Calculations on the reaction Zn(C2H5)(acac)* → Zn(acac)* + C2H5* on Ru(0001) (acac: acetylacetonate) with harmonic transition-state theory on optB88-vdW//rev-vdW-DF2 (remark: the same calculation in rev-vdW-DF2 missed its lab check on barriers) yield a log10 of the forward rate constant in s⁻¹ (200 °C) of 10.1, a log10 of the forward rate constant in s⁻¹ (300 °C) of 10.6, a log10 of the forward rate constant in s⁻¹ (400 °C) of 10.9, a log10 of the backward rate constant in s⁻¹ (300 °C, per site at unit coverages) of 9.4 and a log10 of the reaction probability per collision from the gas (300 °C) of 0.0.

With harmonic transition-state theory on RPBE//rev-vdW-DF2, we obtain for the reaction Mo((CH3)3CN)(N(CH3)2)* → Mo((CH3)3CN)* + N(CH3)2* on Mo(110) a log10 of the forward rate constant in s⁻¹ (200 °C) of 5.7, a log10 of the forward rate constant in s⁻¹ (300 °C) of 7.0 and a log10 of the forward rate constant in s⁻¹ (400 °C) of 7.9.

With harmonic transition-state theory on r2SCAN+rVV10//rev-vdW-DF2, we obtain for Ti(NH<sub>2</sub>)Br* → Ti(HBr)(NH)* on N/Ti-terminated TiN(100) (remark: the same calculation in rev-vdW-DF2 missed its lab check on barriers) a log10 of the forward rate constant in s⁻¹ (200 °C) of -20.7, a log10 of the forward rate constant in s⁻¹ (300 °C) of -14.5, a log10 of the forward rate constant in s⁻¹ (400 °C) of -10.1 and a log10 of the backward rate constant in s⁻¹ (300 °C) of 11.5.

With harmonic transition-state theory on rev-vdW-DF2, we obtain for the reaction MoI* → Mo* + I* on Mo/N-terminated β-Mo2N(001) (remark: this method missed its lab check on barriers) a log10 of the forward rate constant in s⁻¹ (200 °C) of 11.0, a log10 of the forward rate constant in s⁻¹ (300 °C) of 11.3, a log10 of the forward rate constant in s⁻¹ (400 °C) of 11.5 and a log10 of the backward rate constant in s⁻¹ (300 °C, per site at unit coverages) of 9.4.

With harmonic transition-state theory on rev-vdW-DF2, we obtain for dissociation of adsorbed cyclo[CCH(O)CHCHCHCH] into cyclo[CCCH(O)CHCHCH]* and H* on Rh(211) (remark: this method missed its lab check on barriers) a log10 of the forward rate constant in s⁻¹ (200 °C) of 8.0, a log10 of the forward rate constant in s⁻¹ (300 °C) of 8.9, a log10 of the forward rate constant in s⁻¹ (400 °C) of 9.6 and a log10 of the backward rate constant in s⁻¹ (300 °C, per site at unit coverages) of 6.6.

With harmonic transition-state theory on r2SCAN+rVV10//rev-vdW-DF2, we obtain for the reaction Ni(EtCp)* → Ni* + (EtCp)* on Al/Ni-terminated NiAl(110) (remark: the same calculation in rev-vdW-DF2 missed its lab check on barriers) a log10 of the forward rate constant in s⁻¹ (200 °C) of -7.2, a log10 of the forward rate constant in s⁻¹ (300 °C) of -3.7, a log10 of the forward rate constant in s⁻¹ (400 °C) of -1.2 and a log10 of the backward rate constant in s⁻¹ (300 °C, per site at unit coverages) of 9.7.

Calculations on the reaction Ir(hfac)* + O* → Ir* + CF3C(O)2CHC(CF3)O* on Ir(211) (hfac: hexafluoroacetylacetonate) with harmonic transition-state theory on RPBE//rev-vdW-DF2 (remark: the barrier may be too low, as DFT didn't follow the whole path; a much lower path may exist) yield a log10 of the forward rate constant in s⁻¹ (200 °C, per site at unit coverages) of -15.7, a log10 of the forward rate constant in s⁻¹ (300 °C, per site at unit coverages) of -10.8, a log10 of the forward rate constant in s⁻¹ (400 °C, per site at unit coverages) of -7.4 and a log10 of the backward rate constant in s⁻¹ (300 °C, per site at unit coverages) of -0.2.

Calculations on Ti(CH<sub>3</sub>)Cl* dissociation to TiCl* + CH<sub>3</sub>* on Si-terminated TiSi<sub>2</sub> (C54) (111) with harmonic transition-state theory on rev-vdW-DF2 (remark: this method missed its lab check on barriers) yield a log10 of the forward rate constant in s⁻¹ (200 °C) of 11.9, a log10 of the forward rate constant in s⁻¹ (300 °C) of 12.1, a log10 of the forward rate constant in s⁻¹ (400 °C) of 12.2 and a log10 of the backward rate constant in s⁻¹ (300 °C, per site at unit coverages) of 8.5.

Calculations on *CHCHC → *CHC + *CH on the Si-terminated (112) facet of tetragonal-phase WSi<sub>2</sub> with harmonic transition-state theory on RPBE//rev-vdW-DF2 (remark: a much lower path may exist) yield a log10 of the forward rate constant in s⁻¹ (200 °C) of -12.2, a log10 of the forward rate constant in s⁻¹ (300 °C) of -7.8 and a log10 of the forward rate constant in s⁻¹ (400 °C) of -4.7.

With harmonic transition-state theory on RPBE//rev-vdW-DF2, we obtain for cleavage of iodine from surface-bound AlCl2I, with AlCl2 and I both staying adsorbed, on Al3Ti(110) terminated by aluminum a log10 of the forward rate constant in s⁻¹ (200 °C) of 11.9, a log10 of the forward rate constant in s⁻¹ (300 °C) of 12.0, a log10 of the forward rate constant in s⁻¹ (400 °C) of 12.1, a log10 of the backward rate constant in s⁻¹ (300 °C, per site at unit coverages) of 11.0 and a log10 of the reaction probability per collision from the gas (300 °C) of 0.0.

With harmonic transition-state theory on RPBE//rev-vdW-DF2, we obtain for SiClF<sub>2</sub>* → SiF<sub>2</sub>* + Cl* on the Si-terminated Mo<sub>3</sub>Si(110) surface a log10 of the forward rate constant in s⁻¹ (200 °C) of 9.1, a log10 of the forward rate constant in s⁻¹ (300 °C) of 9.8, a log10 of the forward rate constant in s⁻¹ (400 °C) of 10.3 and a log10 of the backward rate constant in s⁻¹ (300 °C, per site at unit coverages) of 12.1.

With harmonic transition-state theory on optB88-vdW//rev-vdW-DF2, we obtain for CHOH(ads) → CH(ads) + OH(ads) on mixed-terminated (Co/Si) CoSi<sub>2</sub>(110) (remark: the same calculation in rev-vdW-DF2 missed its lab check on barriers) a log10 of the forward rate constant in s⁻¹ (200 °C) of 6.3, a log10 of the forward rate constant in s⁻¹ (300 °C) of 7.4, a log10 of the forward rate constant in s⁻¹ (400 °C) of 8.2 and a log10 of the backward rate constant in s⁻¹ (300 °C, per site at unit coverages) of -4.2.

Calculations on the reaction BN* → B* + N* on Si-terminated NbSi2(10-12) with harmonic transition-state theory on RPBE//rev-vdW-DF2 (remark: the surface itself rearranges) yield a log10 of the forward rate constant in s⁻¹ (200 °C) of 3.3, a log10 of the forward rate constant in s⁻¹ (300 °C) of 5.0, a log10 of the forward rate constant in s⁻¹ (400 °C) of 6.3 and a log10 of the backward rate constant in s⁻¹ (300 °C, per site at unit coverages) of 4.6.

With harmonic transition-state theory on r2SCAN+rVV10//rev-vdW-DF2, we obtain for Al(CH<sub>3</sub>)<sub>2</sub>BrCl(ads) → Al(CH<sub>3</sub>)BrCl(ads) + CH<sub>3</sub>(ads) on mixed-terminated (Al/Sc) Al<sub>3</sub>Sc(111) (remark: the same calculation in rev-vdW-DF2 missed its lab check on barriers; only an estimate, as no saddle converged) a log10 of the forward rate constant in s⁻¹ (200 °C) of 5.3, a log10 of the forward rate constant in s⁻¹ (300 °C) of 6.4, a log10 of the forward rate constant in s⁻¹ (400 °C) of 7.2 and a log10 of the backward rate constant in s⁻¹ (300 °C, per site at unit coverages) of 3.3.

With harmonic transition-state theory on rev-vdW-DF2, we obtain for CH<sub>3</sub>CH<sub>2</sub>CH<sub>2</sub>* → CH<sub>3</sub>CH<sub>2</sub>CH* + H* on Si-terminated HfSi(210) (b < c < a) (remark: this method missed its lab check on barriers) a log10 of the forward rate constant in s⁻¹ (200 °C) of 6.9, a log10 of the forward rate constant in s⁻¹ (300 °C) of 7.9, a log10 of the forward rate constant in s⁻¹ (400 °C) of 8.6 and a log10 of the backward rate constant in s⁻¹ (300 °C, per site at unit coverages) of 3.9.

Calculations on the bimolecular step Ru(CH<sub>3</sub>CH(CH<sub>2</sub>)CH<sub>3</sub>)Cl(CO)<sub>3</sub>_ads + H_ads → RuCl(CO)<sub>3</sub>_ads + CH<sub>3</sub>CH(CH<sub>3</sub>)CH<sub>3</sub>_ads on the Al-terminated RuAl(100) slab with harmonic transition-state theory on r2SCAN+rVV10//rev-vdW-DF2 (remark: the same calculation in rev-vdW-DF2 missed its lab check on barriers) yield a log10 of the forward rate constant in s⁻¹ (200 °C, per site at unit coverages) of -3.9, a log10 of the forward rate constant in s⁻¹ (300 °C, per site at unit coverages) of -0.8, a log10 of the forward rate constant in s⁻¹ (400 °C, per site at unit coverages) of 1.3 and a log10 of the backward rate constant in s⁻¹ (300 °C, per site at unit coverages) of -10.6.